1. EuYTl2 (P4/mmm): r²SCAN volume 29.0 Å³ per atom